Computed values

PBEsol+DMFT predicts that Cd at the Fe position in perovskite strontium ferrate(IV) (1 out of 7) has a long-time d-shell moment in the paramagnet (maximum over sites) of 3.456 μB and a max. d-shell μ$_{inst}$ of 3.651 μB. PBEsol+DMFT predicts that a neutral He interstitial defect in intermetallic ScHfIrCo (F$\bar{4}$3m) (simulation box of 32 atoms) has a long-time d-shell moment in the paramagnet (maximum over sites) of 0.692 μB and a max. d-shell μ$_{inst}$ of 1.528 μB.